DFT results

LaTiAu₂Ga (I4̄m2) by DFT-PBEsol -> lowest optical phonon at the zone centre (negative if imaginary) 71.37 cm⁻¹, resistivity from phonons at 300 K (in the basal plane) 71.89 μΩ cm, resistivity from phonons at 300 K (along c) 133.1 μΩ cm, electron-phonon coupling constant λ 0.483, electrons' mean free path at 300 K 2.675 nm
Mg4ZnCd3Al4 (P-43m) by DFT-HSE06 -> lowest optical phonon at the zone centre (negative if imaginary) 71.48 cm⁻¹
NiB (Cmcm), -3% uniaxial strain along [010] by MACE-MPA-0 (machine-learned potential) -> lowest optical phonon at the zone centre (negative if imaginary) 206.0 cm⁻¹
Ta₂W₂Al (I4/mmm) by PET-OMat-S (machine-learned potential) -> lowest optical phonon at the zone centre (negative if imaginary) 95.65 cm⁻¹
Na2ZnSiS2Se2 (Fmm2), +1.2% biaxial strain in the (010) plane by DFT-PBEsol -> lowest optical phonon at the zone centre (negative if imaginary) 62.40 cm⁻¹, mean electronic relative permittivity 4.791, long-wavelength refractive index (mean over directions) 2.189
BaCd2Pb3S6 (C2/m) by DFT-PBEsol -> lowest optical phonon at the zone centre (negative if imaginary) -30.12 cm⁻¹
Sr₃Al₂As₃P (C2), uniaxially strained by -2.4% along [100] by DFT-PBEsol -> lowest optical phonon at the zone centre (negative if imaginary) 54.67 cm⁻¹
MgSe (P42/mnm), +1.6% biaxial strain in the (100) plane by r²SCAN+D3(BJ) -> lowest optical phonon at the zone centre (negative if imaginary) 33.36 cm⁻¹, mean electronic relative permittivity 4.162, long-wavelength refractive index (mean over directions) 2.040; vs experimental value: unstrained MgSe (phase not stated): refractive index 2.44 (at 589 nm); unstrained MgSe (rock-salt, Fm-3m): electronic permittivity 5.95
BeCdO2 (I-42d), at 6 GPa by PBEsol+D3(BJ)-ATM -> lowest optical phonon at the zone centre (negative if imaginary) 119.0 cm⁻¹, mean electronic relative permittivity 4.718, long-wavelength refractive index (mean over directions) 2.172, birefringence (extraordinary less ordinary index) -0.008
Cd₅SSe₃Te (R3m), uniaxially strained by -2.4% along [112̄0] by DFT-r2SCAN -> lowest optical phonon at the zone centre (negative if imaginary) 20.78 cm⁻¹
HgTe (P42/mnm), +1.5% biaxial strain in the (001) plane, other dimensions held by optPBE-vdW -> lowest optical phonon at the zone centre (negative if imaginary) -25.22 cm⁻¹
SrLaCdIn (F4̄3m) by DFT-PBEsol -> lowest optical phonon at the zone centre (negative if imaginary) 69.85 cm⁻¹, electron-phonon coupling constant λ 0.471, electrons' mean free path at 300 K 7.209 nm